Formula  Case  Functional  Remark  log₁₀(D∥ / cm² s⁻¹) of the defect at 300 °C, parallel to [-110]
W adatom on the mixed Si–W termination of C11b WSi2(110)  non-reconstructed surface  PBEsol + transition-state theory with r2SCAN vibrations  the same calculation in r2SCAN missed its lab check on pure metals' adatoms; its lowest form is W on Si's site plus Si adatom; this ideal face wouldn't be stable in equilibrium  -22.4